Computed values

Calculations on CrB-type CaSi (Cmcm) with r2SCAN meta-GGA yield a plasma energy of 2.71 eV, an rms band velocity at the Fermi level of 4.33 ×10⁵ m/s, a ρ0λ product of 31.0 ×10⁻¹⁶ Ω m², a smallest principal plasma frequency of 1.93 eV, a maximum plasma frequency of 3.32 eV and a product of bulk resistivity and mean free path (ρ0λ) along the optimal axis of 22.0 ×10⁻¹⁶ Ω m².